{"compound": "V₉W₅Se₂₄", "space_group": "Pmm2", "method": "DFT (r2SCAN)", "formation energy [eV/atom]": -0.76}
{"compound": "Ag4MgCd8In3Se15I", "space_group": "Pm", "method": "HSEsol", "formation energy [eV/atom]": -0.65}
{"compound": "ordered Ba₁.₅Sr₁.₅ScIrO₆", "space_group": "R32", "method": "DFT (r2SCAN)", "formation energy [eV/atom]": -2.74}
{"compound": "LiSc₃Zn₄", "space_group": "I4₁/amd", "system": "spin-paired calculation", "method": "DFT (r2SCAN)", "formation energy [eV/atom]": -0.32}
{"compound": "Zr2Te5", "space_group": "Pmma", "method": "r²SCAN+rVV10", "formation energy [eV/atom]": -0.83}
{"compound": "AgI (silver monoiodide)", "space_group": "C2/c", "method": "HSE06+D3", "formation energy [eV/atom]": -0.24, "expt.": "AgI (phase not stated): formation enthalpy = -62.38 kJ/mol (298 K)"}
{"compound": "Hf₃Pt₄", "space_group": "R3̄", "method": "DFT (r2SCAN)", "formation energy [eV/atom]": -1.17}
{"compound": "Li₄Ga₇Nb₅O₁₀", "space_group": "P6̄m2", "method": "DFT (r2SCAN)", "formation energy [eV/atom]": -1.89}
{"compound": "Hf4WC4N", "space_group": "I4/m", "method": "r²SCAN+rVV10", "formation energy [eV/atom]": -1.01}
{"compound": "LiB₂₂N₂₂", "space_group": "C2/m", "method": "r²SCAN+D4", "formation energy [eV/atom]": -1.34}
{"compound": "Al₃VO₆", "space_group": "R3", "method": "r²SCAN+U", "formation energy [eV/atom]": -3.15}
{"compound": "Mg₂Ta₂W₄Ru₃", "space_group": "I4/mmm", "method": "DFT (r2SCAN)", "formation energy [eV/atom]": -0.15}
{"compound": "Ta2NbN3", "space_group": "Cmcm", "method": "DFT (r2SCAN)", "formation energy [eV/atom]": -1.27}
{"compound": "SrCd₂As₂", "space_group": "P6₃/mmc", "method": "r²SCAN+rVV10", "formation energy [eV/atom]": -0.74}
{"compound": "BeAu2O3(OH)F", "space_group": "P21/m", "method": "r²SCAN+rVV10", "formation energy [eV/atom]": -1.16}
{"compound": "Fe2Co2NiAl5", "space_group": "R3m", "method": "DFT (r2SCAN)", "formation energy [eV/atom]": -0.39}